H interstitial in the interfacial region of Al2O3 on As-terminated (001) GaAs, 7.3 Å into the GaAs from interface 2, the lower As-terminated (001) face of GaAs against Al2O3, bonded to 1 As + 1 Ga at charge +1, bonded to 1 Ga at charge -1 by DFT (r2SCAN) (remark: one site in one model; a metastable level in HSE06; the same calculation in HSE06 missed its lab check) → Et − Ev (+1/0), GaAs 0.79 eV
As-on-Ga substitution close to the HfO2/GaAs(110) heterointerface, interface 2 (lower GaAs (110) vs HfO2), 7.1 Å into GaAs, site with 4 As bonds by TASK (remark: one site in one model; the same calculation in HSE06 missed its lab check) → Et − Ev (+2/+1), GaAs 0.31 eV, Et − Ev (+1/0), GaAs 0.73 eV, Et − Ev (0/-2), GaAs 1.46 eV